Crystal, System, Theory, Quadrupole coupling eQVzz/h of ¹¹⁵In [MHz], Net spin on the atom (in its Voronoi cell) [electrons]
bixbyite In2O3, "Zn–N defect pair (Zn(In)–N(O)), charge -1, spin 1/2, on the In site with 6 O at a mean 2.19 Å, about C1 symmetry, nucleus: In with 1 N at 2.11 Å and 5 O at 2.20 to 2.23 Å, 2.11 Å from the atom with the most spin", DD-PBE0 on HSE06 geometries, -215, -0.007